Within r2SCAN+U, In2VO5 (#33) is found to have a G of 82 GPa and a Young's modulus of 213 GPa. La2O2Te (#139) was studied in r2SCAN+rVV10, where its G equals 38 GPa and its Young's modulus equals 99 GPa. Y3Au7Ga4 (#12) was studied in DFT (r2SCAN), where its G equals 31 GPa and its Young's modulus equals 85 GPa. Within r2SCAN+rVV10, AgSn2Se3 (#164) is found to have a G of 19 GPa and a Young's modulus of 51 GPa.